First-principles data

[rev-vdW-DF2] In1 Sn1 Te2 [R-3m]: V/N = 31.4 Å³/atom
[r2SCAN+rVV10] HgGa2SiSb4 [I-42m]: V/N = 29.1 Å³/atom
[HSE06] Cu4 Li2 Te8 Ti1 W1 [I-4m2]: V/N = 29.5 Å³/atom
[r2SCAN] Al3 Mg3 N5 [R3m]: V/N = 11.2 Å³/atom
[r2SCAN+rVV10] Se1 Te1 [P4/nmm]: V/N = 29.5 Å³/atom
[r2SCAN] O16 Po7 Pt1 [C2/c]: V/N = 14.1 Å³/atom
[r2SCAN+U] Li2HfMoO6 [R3]: V/N = 10.6 Å³/atom
[HSE06+D3] HfGe2N4 [R-3m]: V/N = 11.5 Å³/atom
[r2SCAN] Gd1 Lu3 O6 [Pm]: V/N = 13.3 Å³/atom
[r2SCAN] Mn2 N3 P1 [Cmc21]: V/N = 11.0 Å³/atom
[r2SCAN] N1 O2 Th1 Y1 [P3m1]: V/N = 14.9 Å³/atom
[r2SCAN] Ca1 In1 Pd2 [Fm-3m]: V/N = 19.0 Å³/atom